DFT results

Task: estimate the WC result for the MoRu6(001) surface [C2/m] (11.9-Å-thick slab).
Answer: vacuum work function 4.1 eV

Q: What does DFT-PBEsol give for the (110) surface of Ta4Rh5In [P4/mmm] (4.1 Å film)?
A: The vacuum work function is 4.3 eV.

Task: estimate the DFT-r2SCAN result for the Mo3Zn2N(001) surface [P4132] (10.1-Å-thick slab).
Answer: vacuum work function 4.3 eV

Task: estimate the DFT-PBEsol result for the (0001) surface of CrRu3 [P63/mmc] (6.3 Å film).
Answer: vacuum work function 4.9 eV

Task: estimate the r2SCAN+D3(BJ)-ATM result for the (010) surface of Sr2Cu [C2/m] (6.4 Å film).
Answer: vacuum work function 2.7 eV

Task: estimate the r2SCAN+SOC result for the SrAu2ZnSn(100) surface [I-4m2] (4.4-Å-thick slab).
Answer: vacuum work function 3.7 eV

Task: estimate the DFT-PBEsol result for the Ti2ZnO(001) surface [Cmcm] (6.2-Å-thick slab).
Answer: vacuum work function 3.6 eV

Q: What does DFT (LDA) give for a (001) slab of MgZnO2 (parent-cubic {110} orientation, thickness of about 12 Å, with replacement of the outermost zinc by tin)?
A: The vacuum work function is 4.3 eV.